Calculated properties

- trigonal tin(II) sulfide in P3m1, +1.5% biaxial strain in the (0001) plane, other dimensions held: DFT (LDA) (remark: doubtful: it relaxed to a cell whose proportions differ from the given one's by over 8%) energy relative to the unstrained cell 2.565 meV/atom, mean in-plane stress, positive in tension 0.548 GPa
- orthorhombic NbZr3 in Pmm2: DFT-r2SCAN volume 21.8 Å³/atom